How well do first-principles methods describe Sc2FeRh5B2 (P4/mbm)?

Net moment. Calculations give 0.424 μB/atom with DFT (PBE) and 0.475 μB/atom with r2SCAN meta-GGA. Measurements give 0.33 μB (saturation moment per atom, ordered Ti3Co5B2 type, maximum measured value).